{"formula": "(0 1 0) LiSrSb surface", "sg": "Pnma", "case": "4.7 Å thick film", "xc": "DFT (LDA)", "surface energy [J/m²]": 0.75}
{"formula": "W4Mo3", "sg": "I4/mmm", "xc": "DFT (PBEsol)", "density of states within about 0.4 eV of the Fermi level [states/eV per atom]": 0.553}
{"formula": "HfZrSi2O8", "sg": "I-4", "case": "point defect P(O) (site 1 of 2), 1/16 substitution", "xc": "DFT (PBE)", "substitution energy [eV]": 7.90}
{"formula": "(10-10) 4H-SiC surface", "sg": "P6_3mc", "case": "hydrogen-terminated film, 10.7 Å thick", "xc": "PBE0@PBE", "electron affinity [eV]": 1.74}
{"formula": "AgCuAl3", "sg": "P3m1", "case": "point defect Li(Ag), 1/6 substitution", "xc": "DFT (r2SCAN)", "remark": "doubtful", "substitution energy [eV]": -0.06}
{"formula": "B2 RuAl", "case": "point defect Cd(Al), 1/16 substitution", "xc": "DFT (PBEsol)", "lattice constant a [Å]": 2.990, "mean distance from the doped site to its 8 nearest neighbours [Å]": 2.640, "change in volume per atom [%]": 1.405}
{"formula": "ZrO2", "sg": "P42/nmc", "case": "(100) surface, 7.2 Å film", "experimental value": "ZrO2 (phase not stated): electron affinity 2.07 eV", "xc": "DFT (PBE)", "electron affinity [eV]": 2.57}
{"formula": "zinc-blende AlN", "case": "point defect Cd(Al), 1/16 substitution", "xc": "PBE+D3(BJ)", "remark": "doubtful: it includes the strain energy of another functional's geometry", "substitution energy [eV]": 5.90}
{"formula": "KBBF (KBe2BO3F2)", "experimental value": "a = 4.427, c = 18.744 Å", "xc": "DFT (PBE)", "lattice constant a [Å]": 4.459, "lattice constant c [Å]": 19.49}
{"formula": "SrHfSbBi", "sg": "R3m", "xc": "PET-MAD-S 1.6 (machine-learned potential)", "volume [Å³ per atom]": 31.0}
{"formula": "MgZnSe2", "case": "(11-20)-oriented film, parent-cubic {110} orientation, with a thickness of about 8 Å", "xc": "DFT (PBEsol)", "ionization potential [eV]": 5.98}
{"formula": "CuCrO2", "sg": "C2/m", "case": "point defect V(Cu)^×, pure-element reservoirs, 32-atom supercell", "xc": "vdW-DF-cx", "remark": "doubtful: it includes the strain energy of another functional's geometry", "formation energy [eV]": 0.74}
{"formula": "(0001) Co3Ga surface", "sg": "P6_3/mmc", "case": "8.1 Å thick film", "xc": "DFT (PBEsol)", "surface energy [J/m²]": 1.93}
{"formula": "Ru2GeSi", "sg": "P21", "case": "Co substituting for Ru (next to 3 Ge, 6 Ru and 4 Si), 1 in 16", "xc": "DFT (PBE)", "lattice constant a [Å]": 4.798, "lattice constant b [Å]": 4.805, "lattice constant c [Å]": 4.807, "mean distance from the doped site to its 13 nearest neighbours [Å]": 2.717, "change in volume per atom [%]": -0.785}
{"formula": "KBiO3", "sg": "R-3c", "xc": "PBEsol+D3", "formation energy [eV per atom]": -1.16}
{"formula": "TaW", "sg": "Cmmm", "case": "(010) surface, 9.3 Å film", "xc": "DFT (PBE)", "mean distance to the nearest neighbour [Å]": 2.747, "distance between the film's outermost nuclei [Å]": 6.975, "shortest distance between two atoms [Å]": 2.703}